Q: What does DFT-PBEsol give for amorphous Ta60Al15N25 (a-Ta60Al15N25) (melt-quenched) (remark: a learned potential made the glass)?
A: The shortest Al–Al nearest-neighbor distance is 2.47 angstrom, the Al–N distance of closest approach is 1.82 angstrom, the Al–Ta distance of closest approach is 2.54 angstrom, the shortest N–N nearest-neighbor distance is 2.49 angstrom, the N–Ta distance of closest approach is 1.97 angstrom and the shortest Ta–Ta nearest-neighbor distance is 2.55 angstrom.

Task: estimate the DFT-PBEsol result for amorphous Ti48Al12N40 (a-Ti48Al12N40) (melt-quenched) (remark: a learned potential made the glass).
Answer: shortest Al–Al nearest-neighbor distance 2.51 angstrom, Al–N distance of closest approach 1.83 angstrom, Al–Ti distance of closest approach 2.49 angstrom, shortest N–N nearest-neighbor distance 2.40 angstrom, N–Ti distance of closest approach 1.89 angstrom and shortest Ti–Ti nearest-neighbor distance 2.52 angstrom

Task: estimate the DFT-PBEsol result for disorder due to antisite defects in OsAl (Pm-3m) (long-range order parameter 0.00, where 1 is ordered and 0 random, begun with parallel moments) (remark: the lattice partly rebuilt itself on relaxing; a cell changed shape, which a film might not allow; relaxed without spin).
Answer: minimum Al–Al nearest-neighbor distance 2.50 angstrom, closest Al···Os contact 2.34 angstrom and minimum Os–Os nearest-neighbor distance 2.44 angstrom

Task: estimate the DFT-PBEsol result for amorphous Ti60Al15O25 (a-Ti60Al15O25) (melt-quenched) (remark: a learned potential made the glass).
Answer: shortest Al–Al nearest-neighbor distance 2.47 angstrom, Al–O distance of closest approach 1.93 angstrom, Al–Ti distance of closest approach 2.51 angstrom, shortest O–O nearest-neighbor distance 2.41 angstrom, O–Ti distance of closest approach 1.90 angstrom and shortest Ti–Ti nearest-neighbor distance 2.48 angstrom